Calculated properties

Within r2SCAN, the Siᵢ–Ge_Si complex in c-Si (in the q = +2 charge state) (remark: such values missed their lab check; one k-point can split like atoms by about 0.3 eV; the frozen core may make Si's shifts 10 to 20% too large) is found to have an initial-state shift in Si 2p core-electron binding energy (ΔCEBE) from its perfect-crystal value, for a single atom 1.4 Å from the defect center of 1.99 eV, an initial-state Si 2p core-level binding-energy shift relative to the perfect crystal, averaged over 2 atoms 2.0 Å from the defect center of 1.16 eV, an initial-state Si 2p core-level binding-energy shift relative to the perfect crystal, averaged over 4 atoms 3.1 Å from the defect center of 0.96 eV, an initial-state Si 2p core-level binding-energy shift relative to the perfect crystal, averaged over 2 atoms 3.4 Å from the defect center of 0.62 eV, an initial-state Si 2p core-level binding-energy shift relative to the perfect crystal, averaged over 2 atoms 3.5 Å from the defect center of 1.12 eV and an initial-state shift in Si 2p core-electron binding energy (ΔCEBE) from its perfect-crystal value, for a single atom 4.2 Å from the defect center of 0.95 eV.